DFT results

r²SCANh gives LuGa(BO3)2 (R-3) a cell volume per atom of 9.8 Å³ per atom. DFT-HSE06 gives CdGeAsP (#24) a cell volume per atom of 23.8 Å³ per atom.